Crystal	Symmetry	System	Theory	Remark	Result
Mn₂CaNAs	Cmcm	neutral Ca self-interstitial, cell size N_atoms = 30	PBEsol+U	-	net spin magnetization integrated over the cell 0.002 Bohr magnetons; maximum spin magnetic moment on a single atom 4.117 Bohr magnetons
Fe-Co compound Fe₅Co₃	Im3̄m	-	PBEsol+DMFT	-	computed electronic band gap 0.0 eV
Pt-Al compound PtAl	-	(110) slab, ca. 9 Å thick	DFT-r2SCAN	-	density of electronic states g(E) within roughly 0.2 eV on either side of the Fermi level 0.362 states/eV per atom
Ta-Cu-Co-Al compound TaCu₂Co₃Al₃	Amm2	-	DFT (LDA)	doubtful: it includes the strain energy of another functional's geometry	energy relative to the composition-weighted average of CuCoAl and TaCoAl in their P6̄2m forms 4.044 meV per atom
Au-Cu-Ga compound Au₆Cu₃Ga₂	P1̄	neutral Au vacancy (next to 6 Au, 4 Cu and 2 Ga), 33-atom supercell, referenced to the pure elements	r²SCAN+SOC	doubtful: it includes the strain energy of another functional's geometry	energy of formation 0.4 eV
CdZn3S3Se	Cm	(010) surface, 3.9 Å film	DFT-HSE06	-	E_surf 0.3 J/m^2
ordered Mg₀.₄Cd₀.₆Se₀.₄Te₀.₆	Imm2	(100) face, 8.9 Å slab	DFT-PBEsol	doubtful: the cells may differ in a second way, such as a distortion that only some of them made, so their differences needn't come from the stated change	CBM depth below vacuum 4.0 eV
Si3C	P-3m1	-	OFR2	-	density of electronic states g(E) within roughly 0.4 eV on either side of the Fermi level 0.176 states/eV per atom